ZnSnN2 (P-6m2), neutral H interstitial, 32-atom cell, from the pure elements / PBE (remark: doubtful: it includes the strain energy of another functional's geometry) / ΔEf -0.3 eV
TiNbAl6 (C2/m), neutral Al vacancy (next to 8 Al, 1 Nb and 3 Ti), 24-atom cell, from the pure elements / PBEsol / ΔEf 2.8 eV
Ga4PAs3 (Pmm2), Ga_i⁰ center, 32-atom supercell, elemental reference states / PET-OMat-S (machine-learned potential) / ΔEf 2.4 eV
Hf2ZrSe6 (P-3m1), V_Zr⁰ center, 36-atom supercell, elemental reference states / PBE (remark: doubtful: it includes the strain energy of another functional's geometry) / ΔEf 6.9 eV
W3MoS8 (Pmm2), V_S⁰ center (site 4 of 4), 24-atom supercell, elemental reference states / SevenNet-l3i5+D3(BJ) (machine-learned potential) / ΔEf 3.3 eV
cuprite Cu2O, V_Cu⁰ center, O-rich environment, 24 atoms per supercell / MACE-MPA-0 (machine-learned potential) / ΔEf -0.6 eV
spinel MgIn2O4 (Fd-3m), neutral H interstitial, 28-atom cell, from the pure elements / PBE+D3(BJ) (remark: doubtful: it includes the strain energy of another functional's geometry) / ΔEf 1.3 eV
MgCd4ZnSe6 (Cm), V_Se⁰ center (site 5 of 6), 36-atom supercell, elemental reference states / PBEsol / ΔEf 2.4 eV
Zn2InAl3O8 (P1), neutral Al vacancy (site 1 of 3), 28-atom cell, from the pure elements / r²SCAN (remark: doubtful: it includes the strain energy of another functional's geometry) / ΔEf 12.0 eV
stishovite (SiO2) (P42/mnm), neutral O interstitial, 24-atom cell, Si-rich / PBEsol / ΔEf 9.5 eV
K3Ta2NbO9 (P4/mmm), V_K⁰ center (site 2 of 2), 30-atom supercell, elemental reference states / r²SCAN (remark: doubtful: it includes the strain energy of another functional's geometry) / ΔEf 4.9 eV
ScIn2AlO6 (Cm), Al_In⁰ center (6-fold site), 30-atom supercell, elemental reference states / PBE (remark: doubtful) / ΔEf -3.1 eV
W2MoGe2Si4 (Fmm2), V_Si⁰ center (next to 2 Ge, 3 Mo, 3 Si and 2 W), 27-atom supercell, elemental reference states / PBEsol / ΔEf 2.7 eV
Nb2GaC MAX phase (P6_3/mmc), V_C⁰ center, 32-atom supercell, elemental reference states / PBEsol (remark: doubtful) / ΔEf 2.7 eV
Al4SbAs3 (P-42m), neutral Al-on-As antisite (site 2 of 2), under +1.5% of biaxial strain in the (001) plane, 64-atom cell, from the pure elements / PET-OMat-S (machine-learned potential) / ΔEf 3.0 eV
Cu (Fm-3m), neutral O interstitial, 27-atom cell, from the pure elements / PBE (remark: doubtful) / ΔEf 0.1 eV